Q: What does MACE-MPA-0 (machine-learned potential) give for V_In⁰ (site 1 of 2) in TlIn4I5 in Immm (30-atom cell, μi = μi(pure element))?
A: The defect formation energy is 0.34 eV.

Q: What does r²SCAN+D3(BJ)-ATM give for a neutral Ge-on-Ca antisite in Ca6GeO8 in Fm-3m (30-atom cell, from the pure elements)?
A: The defect formation energy is 5.08 eV.

Q: What does vdW-DF2 give for V_La⁰ in La3RhAl3Ge2 in P31m (27-atom cell, μi = μi(pure element)) (remark: doubtful: it includes the strain energy of another functional's geometry)?
A: The defect formation energy is 1.93 eV.

Task: estimate the r²SCAN+SOC result for V_Nb⁰ (site 1 of 3) in Nb5W3 in P4/mmm (32-atom supercell, Nb-rich conditions) (remark: doubtful: it includes the strain energy of another functional's geometry).
Answer: defect formation energy 5.04 eV

Task: estimate the HSE result for Ag_Sn⁰ in Ag2SnSb in P2_1/m (32-atom cell, μi = μi(pure element)) (remark: doubtful: it includes the strain energy of another functional's geometry).
Answer: defect formation energy 0.14 eV

Task: estimate the PET-OMat-S (machine-learned potential) result for V_Pt⁰ in TiPtS3Se in Cm (36-atom cell, μi = μi(pure element)) (remark: doubtful: it includes the strain energy of another functional's geometry).
Answer: defect formation energy 2.81 eV

Task: estimate the r²SCAN+D3(BJ)-ATM+SOC result for a neutral Al vacancy in In4AlSb5 in I-4 (40-atom cell, from the pure elements) (remark: doubtful: it includes the strain energy of another functional's geometry).
Answer: defect formation energy 2.57 eV

Q: What does r²SCAN give for S_i⁰ in Rh3S8 in R-3 (33-atom supercell, Rh-rich conditions)?
A: The defect formation energy is 4.01 eV.

Q: What does SCAN give for a neutral Al-on-Ni antisite in MgRuNiAl in F-43m (32-atom cell, from the pure elements) (remark: doubtful: it includes the strain energy of another functional's geometry)?
A: The defect formation energy is 0.18 eV.

Task: estimate the rev-vdW-DF2 result for Al_Cu⁰ in Sc3Cu2Al in P4/mmm (24-atom cell, μi = μi(pure element)) (remark: doubtful: it includes the strain energy of another functional's geometry).
Answer: defect formation energy -0.21 eV

Task: estimate the r²SCAN result for V_Y⁰ (5-fold site) in YC in C2/m (24-atom supercell, C-rich conditions).
Answer: defect formation energy 2.75 eV

Task: estimate the HSE result for In_Sc⁰ (site 2 of 2) in MgSc4In3 in Pmma (32-atom cell, μi = μi(pure element)) (remark: doubtful: it includes the strain energy of another functional's geometry).
Answer: defect formation energy 0.68 eV